- reaction Ti(NH2)Cp2* → Ti(NH2)(Cp)* + (Cp)* on N/Ti-terminated TiN(100): rev-vdW-DF2 Ti-C distance in the transition state (breaking bond) 3.07 Å, magnitude of the transition state's imaginary frequency (rigid slab) 94 cm-1, net Bader charge on the adsorbate in the transition state -0.40 e, zero-point correction to the forward barrier -0.01 eV